Simulation summary

## ZnTe (F-43m), vacancy on Te's site, charge +2, no free-carrier scattering
r²SCAN + T-matrix and Boltzmann transport results
remark: this method missed its lab check on dopants that give free carriers; the defect's scattering is probably a little low; a lower structure may have been missed; this charge state may not be the stable one
critical defect concentration for a 10% drop in κL at 300 K: 3.6e+18 cm^-3
critical defect concentration for a 50% drop in κL at 300 K: 4.6e+19 cm^-3